Calculations on triclinic Sr4Ca6PdIr3 (P1, #1) with r²SCAN+D3(BJ)+SOC (remark: doubtful: it includes the strain energy of another functional's geometry) yield a mixing enthalpy with respect to C2/m Sr2Ca3Ir2 and C2/m Sr2Ca3Pd2 of -8.307 meV/atom.